First-principles data

## bare Ir(111), band of the Ta-Cl stretch of Cl bonded to Ta (one mode per cell) at the reacting site after the step TaCl5 → TaCl4* + Cl*, 1.0 nm² cell
r²SCAN+rVV10 results
remark: such values missed their lab check in r2SCAN+rVV10; the product may have lower forms
harmonic frequency: 376 cm^-1

## (0001) surface of β-Si3N4 bearing 6.0 NH2 and 6.0 NH per square nanometer, band of the bend of NH bonded to two Si (the higher in wavenumber of 2 such; 2 modes per cell) at the reacting site after the step N-H* + N-Hf(NH2)3* → (N)2Hf(NH2)2* + NH3 (earlier: HfCl4 binds at N-H and loses Cl as HCl, then NH3 replaces the grafted group's Cl with NH2, releasing HCl (three times)), 1.5 nm² supercell
r²SCAN+rVV10 results
remark: such values missed their lab check in r2SCAN+rVV10; the product may have lower forms
intensity-weighted band center in the harmonic approximation: 1181 cm^-1
harmonic wavenumber with deuterium substituted for hydrogen: 999 cm^-1

## α-cristobalite SiO2(101) surface with 4.9 single silanol groups per nm², band of the bend of OH bonded to B and Hf (the higher in wavenumber of 2 such; one mode per cell) at the reacting site after the step B-O-H* + HfCl4 → B-O-HfCl3* + HCl (earlier: BCl3 binds at O-H and loses Cl as HCl, then H2O replaces the grafted group's Cl with OH, releasing HCl (twice)), 1.6 nm² supercell
r²SCAN+rVV10 results
remark: such values missed their lab check in r2SCAN+rVV10; the product may have lower forms
harmonic frequency: 986 cm^-1

## wurtzite GaN in P63mc, Al on Ga's site next to a vacancy of Ga, charge -3, C1 symmetry, local vibrational mode: the 5th highest of 5 found about its light atoms, in a phonon gap
r2SCAN meta-GGA results
remark: its lab check passed, but had no case like this
harmonic vibrational frequency: 389 cm^-1

## bare Mo(110), gain peak (mostly the rock of CH3 bonded to C) in the infrared difference spectrum (after less before, reacting groups only, field normal to the surface, 20 cm-1 line width) of the step SiH3(NiPr2) → SiH3* + NiPr2*, 1.1 nm² cell
r²SCAN+rVV10 results
remark: such values missed their lab check in r2SCAN+rVV10; the product may have lower forms
harmonic frequency: 1182 cm^-1

## h-BN in P6_3/mmc, defect pair of a H interstitial defect and a Mg atom occupying a B lattice site (H_i–Mg_B), at the measured lattice, charge +1, C1 but nearly Cs symmetry, local vibrational mode: the only one, mainly a stretch of N-H
DFT (PBEsol) results
harmonic vibrational frequency: 3299 cm^-1

## hydroxylated monoclinic HfO2(-111), with 2.3 terminal OH and 2.3 bridging OH per nm², band of the antisymmetric Mo-O stretch of O bonded to Hf and Mo (2 modes per cell) at the reacting site before the step O-MoO2Cl* + H2O → O-MoO2(OH)* + HCl (earlier: MoO2Cl2 binds at O-H and loses Cl as HCl), 1.3 nm² cell
DFT (PBEsol) results
remark: such values missed their lab check in r2SCAN+rVV10
intensity-weighted band center in the harmonic approximation: 807 cm^-1

## amorphous InGaZnO4 surface carrying 6.9 × 10¹⁴ OH/cm², band of the Ga-O stretch of OH bonded to Ga (one mode per cell) at the reacting site after the step O-H* + Si(OEt)4 → O-Si(OEt)3* + EtOH, 1.2 nm² supercell
rev-vdW-DF2 results
remark: such values missed their lab check in r2SCAN+rVV10; one small patch, and a learned potential made the glass; the product may have lower forms
harmonic frequency: 656 cm^-1

## m-ZrO2, defect pair of a Si atom occupying a Zr lattice site and a N atom occupying an O lattice site (SiZr–NO), charge +2, at a 3-fold site of O, C1 symmetry, local vibrational mode: the only one, mainly a stretch of O-N
r2SCAN meta-GGA results
remark: its lab check passed, but had no case like this
harmonic vibrational frequency: 1057 cm^-1
harmonic frequency ω with nitrogen-15 substituted for the defect's nitrogen-14 atom: 1039 cm^-1
harmonic LVM frequency with one ¹⁶O located 1.37 Å from the defect N replaced by ¹⁸O: 1028 cm^-1

## bare ruthenium (0001) substrate, band of the W-C stretch of C bonded to O and W (2 modes per cell) at the reacting site before the step W(CO)5* → W(CO)4* + CO* (earlier: W(CO)6 dissociates at its bond to CO), 1.0 nm² supercell
r²SCAN+rVV10 results
remark: such values missed their lab check in r2SCAN+rVV10
intensity-weighted band center in the harmonic approximation: 402 cm^-1

## H-terminated Si(111) (one H per surface Si atom), band of the antisymmetric Si-C stretch of CH3 bonded to Si (mixed with the rock of CH3 bonded to Si; 2 modes per cell) at the reacting site after the step Si-H* + SiMe3(NMe2) → Si-SiMe3* + HNMe2, 1.2 nm² supercell
DFT (PBEsol) results
remark: the product may have lower forms
intensity-weighted band center in the harmonic approximation: 669 cm^-1

## H2S/zb-ZnS(110) (one molecule per top-layer Zn, 1/3 dissociated into SH and H), band of the S-H stretch of weakly hydrogen-bonded SH2 bonded to Zn (the lower in wavenumber of 2 such; one mode per cell) at the reacting site after the step S-H* + MoO2Cl2 → S-MoO2Cl* + HCl, 1.2 nm² supercell
rev-vdW-DF2 results
remark: the product may have lower forms
harmonic frequency: 2289 cm^-1

## AlN(10-10), with one OH on each top Al and one H on each top N, band of the Al-O stretch of O bonded to Al and Hf (mixed with the Hf-O stretch of O bonded to Al and Hf; one mode per cell) at the reacting site after the step O-H* + Hf(NMe2)4 → O-Hf(NMe2)3* + HNMe2, 0.9 nm² cell
DFT (PBEsol) results
remark: the product may have lower forms
harmonic frequency: 867 cm^-1

## rhombohedral LaAlO3 in R-3c, N on O's site next to a vacancy of Al, charge +2, C1 symmetry, local vibrational mode: the highest of 3 found about its light atoms
HSE06 at r²SCAN's lattice results
remark: its lab check passed, but had no case like this
harmonic vibrational frequency: 1393 cm^-1

## hexagonal La2O3, defect pair of an O vacancy and a Si atom occupying a La lattice site (VO–SiLa), charge +1, at a 4-fold site of O, C1 but nearly Cs symmetry, local vibrational mode: the 2nd highest of 3
r2SCAN meta-GGA results
remark: its lab check passed, but had no case like this
harmonic vibrational frequency: 693 cm^-1
ω_harm (defect ²⁸Si → ³⁰Si): 688 cm^-1

## InP, defect pair of a Si atom occupying an In lattice site and a Mg atom occupying an In lattice site (SiIn–MgIn), charge 0, Cs symmetry, local vibrational mode: the highest of 12 found about its light atoms, mainly a stretch of P-Si
RPBE at r²SCAN's lattice results
remark: further local modes may be missing
harmonic wavenumber for a supercell of 64 lattice sites with single-k-point sampling: 430 cm^-1

## hydroxylated α-Al2O3(0001) surface with 15.3 bridging OH groups per nm², band of the rock of CH3 bonded to Al (mixed with the bend of OH bonded to two Al; the lower in wavenumber of 2 such; one mode per cell) at the reacting site after the step O-SiMe3* + AlMe3 → O-AlMe2* + SiMe4 (earlier: SiMe3(NMe2) binds at O-H and loses NMe2 as HNMe2), 1.4 nm² supercell
rev-vdW-DF2 results
remark: such values missed their lab check in r2SCAN+rVV10; the product may have lower forms; less sure, as it couples to atoms that were held
harmonic frequency: 625 cm^-1

## Si0.5Ge0.5(100)-(2×1), with one H on each dimer atom, band of the Ge-H stretch of GeH bonded to Ge and two Si (one mode per cell) at the reacting site after the step Si-H* + Hf(NEtMe)4 → Si-Hf(NEtMe)3* + HNEtMe, 1.2 nm² cell
DFT (PBEsol) results
remark: one random arrangement of the alloy; the product may have lower forms
harmonic frequency: 1979 cm^-1

## zinc-blende GaAs in F-43m, C on As's site next to Sn on Ga's site, charge 0, C3v symmetry, local vibrational mode: the 2nd highest of 2, mainly a stretch of Sn-C
RPBE at r²SCAN's lattice results
harmonic wavenumber for a supercell of 64 lattice sites with single-k-point sampling: 521 cm^-1

## adsorbate-free Ge(100) with tilted dimers in a p(2×2) arrangement, band of the Ge-O stretch of O bonded to Ge and Mo (one mode per cell) at the reacting site before the step MoO2Cl* → MoO2* + Cl* (earlier: MoO2Cl2 dissociates at its bond to Cl), 1.3 nm² supercell
rev-vdW-DF2 results
harmonic frequency: 448 cm^-1